DFT-PBEsol run on SrNi6 (space group P-31m, #162) finished: ΔEf = 0.13 eV atom⁻¹
DFT-r2SCAN run on GdMoO3 (space group Pnma, #62) finished: ΔEf = -2.76 eV atom⁻¹
DFT-r2SCAN run on Ca3PbHfO6 (space group R-3c, #167) finished: ΔEf = -2.84 eV atom⁻¹
DFT-r2SCAN run on Al9O3N7 (space group R3m, #160) finished: ΔEf = -2.03 eV atom⁻¹
DFT-r2SCAN run on KHgTaTe4 (space group I222, #23) finished: ΔEf = -0.50 eV atom⁻¹
DFT-r2SCAN run on RbSrF3 (space group Pm-3m, #221) finished: ΔEf = -3.61 eV atom⁻¹
r2SCAN+rVV10 run on NaCuSiS3 (space group Cc, #9) finished: ΔEf = -0.83 eV atom⁻¹
DFT-HSE06 run on Rb2KAlF6 (space group Fm-3m) finished: ΔEf = -3.30 eV atom⁻¹
DFT-PBE run on Cr2NbO6 (space group P312, #149) finished: ΔEf = -2.11 eV atom⁻¹
r2SCAN+rVV10 run on Rb2UHfSe6 (space group Fm-3m) finished: ΔEf = -1.37 eV atom⁻¹
DFT-PBE run on CsRbAu2 (space group Cmcm, #63) finished: ΔEf = -0.25 eV atom⁻¹
DFT-r2SCAN run on Si2B2O7 (space group C2, #5) finished: ΔEf = -2.76 eV atom⁻¹